r²SCAN run on GdRuAl4Ge2 in R-3m (remark: the magnetic order is undecided) finished: site magnetic moment (max.) = 7.05 μ_B, saturation magnetization = 0.00 T, Fermi-level spin polarization magnitude = 0.0 %, magnetic energy difference ΔE = E_other − E_FM (lowest-energy other order) = -2 meV per magnetic atom
r²SCAN run on BaNi6Sb2 in Cmcm finished: site magnetic moment (max.) = 0.82 μ_B, saturation magnetization = 0.15 T, Fermi-level spin polarization magnitude = 25 %, magnetic energy difference ΔE = E_other − E_FM (lowest-energy other order) = 5 meV per magnetic atom
r²SCAN run on NiMn2Cr2O8 in P1 (remark: the magnetic order is undecided) finished: site magnetic moment (max.) = 2.39 μ_B, saturation magnetization = 0.19 T
r²SCAN+U run on RbCrCl3 in P4/mbm finished: site magnetic moment (max.) = 3.48 μ_B, saturation magnetization = 0.37 T, magnetic energy difference ΔE = E_other − E_FM (lowest-energy other order) = 6 meV per magnetic atom